DFT results

Compound, Symmetry, Method, Calculated minimum direct band gap [eV]
IrP₃H₆, No. 155, hybrid DFT (HSE06), 3.89
HfNF, No. 129, hybrid DFT (HSE06), 3.65